Calculated properties

formula, symmetry, theory, enthalpy of formation [eV/atom]
CrIr7N16, P1, r2SCAN meta-GGA, 0.25
La₃₆Mo₅O₆₆(SO₆), #2, r2SCAN meta-GGA, -3.38
layered perovskite Sr₂MoO₄, #139, r2SCAN meta-GGA, -2.75
Hf₃N, #167, r2SCAN meta-GGA, -1.05
chromium metaphosphate, #9, r2SCAN+U+rVV10, -2.40
In2TeSe, Pm, r2SCAN meta-GGA, -0.57
YPdSi, #59, r2SCAN meta-GGA, -1.05
Pr₂Al₂Ge, #71, r2SCAN meta-GGA, -0.48
CaTi₂SnO₆, #26, HSE06 hybrid DFT, -2.77
Ti₂GaO, #194, r2SCAN meta-GGA, -1.59
Y₂HfS₅, #62, r2SCAN+rVV10, -2.21
ordered Hf₀.₈₇₅Zr₀.₁₂₅O₂, #1, r2SCAN meta-GGA, -3.77
TiMnAs2, P-3m1, r2SCAN meta-GGA, -0.78
ordered Hg₀.₂₅Zn₀.₇₅Te, #215, r2SCAN+rVV10, -0.43
inverse trirutile Mn₂TeO₆, #136, r2SCAN+rVV10, -1.72
Nb₅Bi, #12, r2SCAN meta-GGA, 0.06
Ta₂GaC MAX phase, #194, r2SCAN meta-GGA, -0.57
Au₂AsP₂, #12, r2SCAN meta-GGA, -0.16
LaRuSn2, Cmcm, r2SCAN meta-GGA, -0.58
Ga₈ZrGe₃Br₃₂, #12, HSE06+D3, -0.85
Tl₂Sn₂S₅, #15, r2SCAN+rVV10, -0.51
HfZr2N, C2221, r2SCAN+rVV10, -1.08
KFeSiO₄, #159, HSE06 hybrid DFT, -2.35
barium metal, #229, r2SCAN+rVV10, 0.00
ordered Cd₀.₅Zn₀.₅O, #166, r2SCAN meta-GGA, -1.35
YFe₄Ge₂, #136, r2SCAN meta-GGA, -0.27
Ba4Nb2O9, P63/m, r2SCAN meta-GGA, -3.15
Sr₂₃ScZr₄O₃₂, #65, r2SCAN0, -3.14
SrPdF₅, #15, r2SCAN+rVV10, -2.69
TiNb₇Si₈O₃₂, #121, r2SCAN meta-GGA, -2.84
Y3GaN, Pm-3m, r2SCAN meta-GGA, -1.12
Nb4NiGa, P4/mcc, r2SCAN meta-GGA, -0.24